DFT results

splitting of CHCHCCHCHCC* into CHCHCCHCH* and C2* on the NiAl(100) surface with aluminum as the outermost layer by RPBE//rev-vdW-DF2 (remark: not checked against measurements) => reaction energy (each species adsorbed separately) -0.25 eV